We ran scalar-relativistic r2SCAN on a single gas-phase pair of neutral Mg and K atoms (lowest electronic state found, the interaction energy over the bare nuclei's repulsion) (remark: not checked against measurements) and found that its screening function (2.6 Å apart) is 0.000781, its screening function (2.8 Å apart) is 0.000438, its screening function (3 Å apart) is 0.000181, its screening function (3.25 Å apart) is -3.45e-05 and its screening function (3.5 Å apart) is -0.000161.